* AuSi (space group C2/m): DFT (r2SCAN) average volume per atom 19.1 A^3/atom